NaIrH2Cl8 in C2/m, monoclinic by r²SCAN+rVV10 → effective electron mass along a* 12 m₀, electron effective mass along b 13 m₀
Sr5As4 in Cmce, orthorhombic by r²SCAN with spin–orbit coupling → valence-band spin splitting 0.00 meV, α (VB spin splitting) 0.00 eV Å, spin-splitting energy ΔE (CB) 0.00 meV, linear spin-splitting coefficient of the conduction band 0.00 eV Å
Ba2Sr2BiSbO in I4mm by r²SCAN+rVV10 → stiffness matrix element C11 82.6 GPa, stiffness matrix element C12 26.8 GPa, stiffness matrix element C13 21.0 GPa, stiffness matrix element C33 66.6 GPa, stiffness matrix element C44 20.3 GPa, stiffness matrix element C66 41.0 GPa
NaLi3Zr2S6 in C2/m, monoclinic by r2SCAN → hole effective mass at 13° from [10−1] 0.93 m₀, hole eff. mass (b direction) 2.1 m₀, hole effective mass at 27° from [101] 5.7 m₀